Calculated properties

With DFT (r2SCAN), we obtain for hexagonal Co5 W1 (P-62m, no. 189) a formation energy of 0.17 eV atom⁻¹.